aqueous [TiO(NH₃)(H₂O)₄]²⁺ ion, octahedral, singlet; B3LYP-D4/C-PCM with no outer waters; titanium–ammonia bond length: 2.162 Å; r(Ti-oxo): 1.620 Å; length of the shortest Ti–OH₂ bond: 2.059 Å; maximum Ti–O distance to coordinated water: 2.323 Å